DFT results

LAK on r2SCAN geometries gives an O atom (bonded to 1 In, 1 Ga and 2 Zn; 3.02 Å from the defect) at interstitial H (charge -1; as H on metal; nearest metals Zn at 1.7 Å, Zn at 1.9 Å, Zn at 2.5 Å, Zn at 2.8 Å and Zn at 3.1 Å) in amorphous indium gallium zinc oxide with an atomic ratio of In:Ga:Zn = 2:1:3 (remark: such values missed their lab check; a learned potential made the glass; usually not the lowest form at this charge; includes a lasting rearrangement of the glass) an oxygen-17 quadrupolar coupling C_Q of -1.96 MHz.
optB88-vdW//rev-vdW-DF2 gives the dissociation of SiH$_{2}$F$_{2}$* into SiH$_{2}$F* and F* on the Si-terminated HfSi(210) surface (lattice parameters b < c < a) (remark: the same calculation in rev-vdW-DF2 missed its lab check; no saddle, as the path falls straight to the products) a top of the proposed energy profile, referenced to the adsorbed reactant of 0.16 eV and a maximum energy along the proposed reaction path, relative to the gas-phase reactant of -1.14 eV.
ωB97X-D3(BJ) predicts that gaseous WCl4(OiPr)2⁺ (doublet, cation of: tetrachlorodiisopropoxotungsten) (remark: the ion is at best metastable) has a zero-point energy E$_{ZP}$ of 5.564 eV.
r2SCAN+rVV10 predicts that the reaction P-O + HBr → P-Br + H-O of one molecule with one P-O bond in phosphosilicate glass with one P to eight Si (modelled as Si32P4O74) (at one 1.58 Å bond picked for a low transition state and for a low product, with the attacked P bonded to 4 O, and the leaving O to 1 P and 1 Si at an angle of 143° to the bond) (remark: the glass is a bond-switching model; other bonds change too; the highest of 2 saddles; a higher saddle may lie on the way) has a zero-point energy correction to the transition-state energy relative to the free gas and the empty glass of 0.09 eV.
r2SCAN on r2SCAN+rVV10 geometries gives a surface O atom (bonded to H and La, and to Al of the adsorbate; 0.2 Å above the adsorbate-free surface's top heavy atom) beside the adsorbed product of the step O-H* + O-AlMe2* → (O)2AlMe* + CH4 (earlier: AlMe3 monomer binds at O-H and loses Me as CH4) on hydroxylated hexagonal La2O3(0001), with 10.0 OH per nm² (coverage 0.83 per nm²) (remark: one of several forms of this termination; the surface is metastable, as it has a lower form; the product may have lower forms; a little less sure, as it converged slowly) a Bader charge of O with the core hole (hole charge included) of -0.87 e.
r²SCAN gives an O atom (bonded to 1 In and 2 Ga; 2.76 Å from the defect) at an O vacancy (charge 0; the missing O was bonded to 1 In and 2 Ga; nearest metals Ga at 1.5 Å, In at 1.9 Å, Ga at 2.2 Å, Ga at 3.4 Å and Ga at 3.5 Å) in amorphous indium gallium zinc oxide with an atomic ratio of In:Ga:Zn = 3:2:1 (remark: not checked against measurements; a learned potential made the glass; with the core hole its sign may differ) an initial-state oxygen 1s core-electron binding energy minus its mean value in the film without defects of 0.18 eV and an initial-state contribution to the O 1s binding energy shift, referenced to the same atom with no defect present of 0.19 eV.
PBEsol predicts that Ti_5 cluster on the clean GaN(10$\bar{1}$0) surface (adsorbed without reacting with the surface) (remark: the same calculation in r2SCAN+rVV10 missed its lab check; rests on an intact structure that is metastable against reacting with the surface) has a heaped or upright minus flat-lying energy difference of 0.07 eV.
RPBE//rev-vdW-DF2 predicts that *HCHO → *HCO + *H on CH$_{2}$CHCH$_{2}$*-precovered Ir(111), 2.9 CH$_{2}$CHCH$_{2}$* nm⁻² (cell cross-section 1.03 nm^2) (remark: the saddle is mainly another motion than the bond's breaking) has a reaction barrier measured from the adsorbed reactant of 0.15 eV and a reverse activation energy relative to the separately adsorbed products of 0.70 eV.
rev-vdW-DF2//r2SCAN+rVV10 gives the reaction O-H* + Sn(OMe)4 → O-Sn(OMe)3* + MeOH (first ligand exchange) on α-cristobalite SiO$_{2}$(101) with a single-silanol surface concentration of 4.9 × 10¹⁴ cm⁻² (slab area 1.63 nm² per cell) (remark: r2SCAN+rVV10 missed its lab check on barriers) an activation energy from the adsorbed state of 0.36 eV, a ΔE$_{TS}$ (vs. separated reactants) of -1.10 eV, a reverse barrier from the adsorbed products of 0.44 eV and an effective activation barrier E$_{eff}$ (maximum height of any state above any preceding state, desorption included) of 0.69 eV.
rev-vdW-DF2 gives CH$_{2}$C(CH$_{2}$)NCH* on NiSi(010) (Ni/Si termination, cell with b < a < c) a net QTAIM charge on the adsorbate of -1.88 e, a ΔΦ$_{ads}$ at an area of 1.16 nm² per adsorbate of -0.59 eV and a maximum harmonic vibrational wavenumber of the adsorbate of 3151 cm^-1.
B2GP-PLYP-D3(BJ)//ωB97X-D3(BJ) predicts that the gas-phase dissociative electron attachment e⁻ + Co(NH2)(iPr-amd) → Co(iPr-amd) + NH2⁻ (iPr-amd: N,N'-diisopropylacetamidinato) (remark: not checked against measurements; spin-contaminated; an electronic state is unsure) has a thermochemical onset at 0 K of 3.37 eV.
HSE06 ΔSCF gives a Si atom (bonded to 1 H at 1.50 Å and 4 O at 1.65 to 1.78 Å; bonded to the added H; 5.1 Å into the amorphous SiO2 from the other interface) at interstitial H (charge -1; 6.0 Å into the amorphous SiO2 from the interface) in a stack of SiO$_{2}$-covered Si(111) (remark: atoms' shifts narrowly missed their lab check; one small model of the interface; the frozen core made Si's shifts 12% too large in test molecules) a Si 2p CLS vs. the same atom with the defect absent of -2.00 eV.
r2SCAN+rVV10 + transition-state theory with a kT/h prefactor predicts that Si dangling bond back-bonded to one Ge, one O and one Si near the interface of HfO$_{2}$/SiO$_{2}$ on Si$_{0.5}$Ge$_{0.5}$(001) pseudomorphically strained to Si (0.4 Å into the Si0.5Ge0.5 from interface 4, the lower (001) face of Si0.5Ge0.5 against SiO2, total charge 0, reaction: among the atoms of Si• + HF, a step that breaks Hf-F and forms Si-F) (remark: one path at one site in one model; a more direct path may be much lower; the products have a lower arrangement; not checked against measurements) has a log₁₀ k₋ (k₋ in s⁻¹) at 125 °C of 2.8 and a log₁₀ k₋ (k₋ in s⁻¹) at 400 °C of 7.2.
r2SCAN+rVV10 gives a loss peak (mostly the umbrella of CH3 bonded to C) in the infrared difference spectrum (after less before, reacting groups only, field normal to the surface, 20 cm-1 line width) of the step O-H* + O-SiH2(NHtBu)* → (O)2SiH2* + tBuNH2 (earlier: SiH2(NHtBu)2 binds at O-H and loses NHtBu as tBuNH2) on amorphous InGaZnO4 with 6.9 OH per nm² (1.2 nm² cell) (remark: not checked against measurements; one small patch, and a learned potential made the glass; the product may have lower forms) an I$_{IR}$ lost per cell (one line of equal height) of 10 km/mol.
r2SCAN on HSE06 geometries gives the Al$_{Zr}$–Hf$_{Zr}$ center in monoclinic zirconium dioxide (charge 0, spin 1/2, about C1 symmetry, nucleus: O with 3 Zr at 2.03 to 2.18 Å, 2.97 Å from the atom with the most spin) (remark: a lower, rearranged state exists) an electric quadrupole interaction constant eQV_zz/h of O-17 of -0.98 MHz and a spin density integrated over the atom's Voronoi cell of 0.026 electrons.
rev-vdW-DF2 predicts that an adsorbed layer of CH$_{2}$CHCH$_{2}$ on Al-terminated NiAl(100) (cell cross-section 1.0 nm^2) (remark: not checked against measurements) has an adsorbate formation energy averaged over the layer, 1.0 nm⁻², with chemical potentials set by CH$_{4}$(g) and H$_{2}$(g) of 1.32 eV, an adsorbate formation energy averaged over the layer, 2.0 nm⁻², with chemical potentials set by CH$_{4}$(g) and H$_{2}$(g) of 1.38 eV, an adsorbate formation energy averaged over the layer, 3.0 nm⁻², with chemical potentials set by CH$_{4}$(g) and H$_{2}$(g) of 1.46 eV, an adsorbate formation energy averaged over the layer, 4.0 nm⁻², with chemical potentials set by CH$_{4}$(g) and H$_{2}$(g) of 1.54 eV, an adsorbate formation energy averaged over the layer, 5.0 nm⁻², with chemical potentials set by CH$_{4}$(g) and H$_{2}$(g) of 1.92 eV and an adsorbate formation energy averaged over the layer, 6.0 nm⁻², with chemical potentials set by CH$_{4}$(g) and H$_{2}$(g) of 2.28 eV.
PBE0-D3(BJ)//ωB97X-D3(BJ) predicts that the gas-phase dissociative electron attachment e⁻ + SbCl2(NEt2) → SbCl(NEt2)⁻ + Cl (remark: not checked against measurements) has a thermochemical onset at 0 K of 2.02 eV.
harmonic transition-state theory on optB88-vdW//rev-vdW-DF2 predicts that the reaction SiH3CH3* → SiH2CH3* + H* on Si-terminated CoSi2(111) precovered with 2.7 Me-amd per nm² (1.49 nm² cell, Me-amd: N,N'-dimethylacetamidinate) (remark: the same calculation in rev-vdW-DF2 missed its lab check on clean surfaces' barriers; the layer rearranges into a lower form than its reference; the layer has a lower arrangement that the search missed; counts from the reactant's rearranged layer; the top may be too high, as its layer is in a higher form than the reactant's) has a log10 k$_{fwd}$ (s⁻¹) at 200 °C of -0.8, a log10 k$_{fwd}$ (s⁻¹) at 300 °C of 1.2 and a log10 k$_{fwd}$ (s⁻¹) at 400 °C of 2.6.
HSE06 gives an intact Ga–O bond close to the Al$_{2}$SiO$_{5}$/GaN(0001) interface (0.1 Å into the amorphous Al2SiO5 from interface 1, the Ga face, (0001), of GaN against Al2SiO5, total charge 0, reaction: Ga-O + H2 → Ga-H + H-O) (remark: one path at one site in one model; not checked against measurements) a relative energy of the initial state (zero: separated neutral site and H$_{2}$ gas molecule) of 0.95 eV and a transition-state energy relative to the isolated neutral site and gas-phase H$_{2}$ of 2.12 eV.
HSE06 predicts that the point defect Ir$_{Al}$ in Al$_{7}$BN$_{8}$ (Cm, no. 8) (ordered alloy, Wyckoff position 4b, coordinated by 4 N at an average distance of 1.90 Å) has a d$_{min}$(Ir–N), q = -3 of 2.10 Å, an iridium displacement from the lattice site in the -3 charge state of 0.56 Å, a d$_{min}$(Ir–N), q = -4 of 2.09 Å and an iridium displacement from the lattice site in the -4 charge state of 0.66 Å.
r2SCAN+rVV10 gives the reaction La-O + HBr → La-Br + H-O of one molecule with one La-O bond in amorphous La2Si2O7 (at one 2.46 Å bond picked as typical, with the attacked La bonded to 6 O, and the leaving O to 1 Si and 2 La at angles of 120° and 132° to the bond) (remark: this method missed its lab check on reaction energies; a learned potential made the glass; other bonds change too; the search is unsure in glasses with a metal; the molecule falls apart with no barrier; includes a lasting rearrangement of the glass) a ΔG of reaction at 25 °C, 1 bar per gas of 0.65 eV, a ΔG of reaction at 400 °C, 1 bar per gas of 1.25 eV and a ΔG of reaction at 900 °C, 1 bar per gas of 2.04 eV.
r2SCAN with HSE06 band edges predicts that the point defect Au$_{Al}$ in zincblende aluminium phosphide (F$\bar{4}$3m, no. 216) (optimal growth conditions for doping, Au at -0.12 eV and Al at -1.29 eV on a chemical-potential scale where the pure elements are 0) (remark: not checked against measurements) has an E$_{form}$ at the VBM (q = 0) of 2.03 eV, an E$_{form}$ at the VBM (q = -1) of 3.16 eV, an E$_{form}$ at the VBM (q = -2) of 4.89 eV and a ΔH$_{f}$ (E$_{F}$ = E$_{VBM}$ + E$_{g}$/2) of 2.02 eV.
optB86b-vdW on r2SCAN geometries predicts that the point defect Ni$_{C}$ in zirconium monocarbide (ZrC) (Fm$\bar{3}$m, no. 225) (remark: not checked against measurements) has a solution energy of Ni relative to bulk Ni and diamond of 2.94 eV.
PBEsol with a finer k-mesh on r2SCAN+rVV10 geometries gives the short-circuited TiN(111)/Pca2_1-Hf$_{0.5}$Zr$_{0.5}$O$_{2}$(001)/TiN(111) heterostructure with each electrode terminated by its Ti plane (8-cation-layer single-domain film, chemically ordered alloy, rock-salt TiN electrodes strained to match it, abrupt interfaces, polarization relative to cubic fluorite, O-enriched top interface (1/2 atom added per outermost cation), polarized toward the bottom electrode) (remark: the same calculation in HSE06 missed its lab check; the film became distorted at an interface) an electron injection barrier at the electrode from which the polarization points away of 0.64 eV and an E$_{C}$ − E$_{F}$ at the interface that the polarisation points towards of 0.32 eV.